{"formula": "MoW2Ta2", "sg": "I4mm", "xc": "PET-MAD-S 1.6 (machine-learned potential)", "formation energy per atom [eV/atom]": -0.10}
{"formula": "TaVC2", "sg": "P4/mmm", "xc": "SevenNet-l3i5 (machine-learned potential)", "cell volume per atom [Å^3/atom]": 10.4}
{"formula": "Sn4Ag6Cd3Li3", "sg": "Cm", "xc": "PET-MAD-S 1.6 (machine-learned potential)", "isotropic shear modulus μ (Hill approximation) [GPa]": 19.88, "VRH Young's modulus [GPa]": 53.39, "highest Γ-point phonon frequency of the simulation cell [1/cm]": 312.3}
{"formula": "AlZr2C MAX phase", "case": "neutral Al-on-Zr antisite defect (AlZr), periodic cell with 32 atoms", "xc": "LAK", "DOS within ~0.4 eV of EF [states/eV per atom]": 0.324}
{"formula": "ordered PbHf0.5Ti0.5O3", "sg": "R3m", "xc": "hybrid DFT (HSE06)", "calculated E_gap [eV]": 4.08}
{"formula": "2H-WS2", "case": "isolated sheet, layer count 3", "xc": "rev-vdW-DF2", "cleaving energy [J/m2]": 0.39}
{"formula": "vacancy-ordered double perovskite PtRb2Cl6", "case": "Se incorporated on the Cl sublattice (SeCl), doped with 16.7% selenium", "xc": "PBEsol0", "calculated largest energy gap near the Fermi level [eV]": 0.903, "calculated HOMO-LUMO energy gap ΔEHL [eV]": 0.000, "total spin magnetic moment of the cell [μ_B]": 1, "largest single-site spin moment (m_max) [μ_B]": 0.554}
{"formula": "(11-20) In3PAsSb surface", "sg": "P3m1", "case": "8.9 Å thick film", "xc": "PBE+D3", "ionization potential [eV]": 4.74}